- chalcopyrite GaLiTe2, carriers: holes, per-atom: 0.1: r2SCAN SC transition temperature (r2SCAN, hole-doped, 0.1 h⁺/atom) 2.4 K, anisotropic Tc at a doping of 0.1 holes per atom (r2SCAN) 2.5 K, λ (r2SCAN, 0.1 holes/atom) 0.80, Allen–Dynes log-average phonon frequency (0.1 holes/atom, r2SCAN) 5.3 meV
- AgHg2BSe4 (I-42m), carriers: holes, per-atom: 0.1: r2SCAN SC transition temperature (r2SCAN, hole-doped, 0.1 h⁺/atom) 0.3 K, anisotropic Tc at a doping of 0.1 holes per atom (r2SCAN) 0.4 K, λ (r2SCAN, 0.1 holes/atom) 0.40, Allen–Dynes log-average phonon frequency (0.1 holes/atom, r2SCAN) 8.7 meV